DFT results

crystal  case  method  remark  E_seg relative to the most stable site in bulk Ru (negative if bound) [eV]
H atom occupying a grain-boundary interstice in hcp Ru, asymmetric 70° boundary, (10 -6 -4 1)/(8 -6 -2 -9)  site no. 80 of 112 in order of increasing energy from a machine-learning potential, 0.99 solutes per nm²  DFT (PBEsol)  not checked against measurements  0.41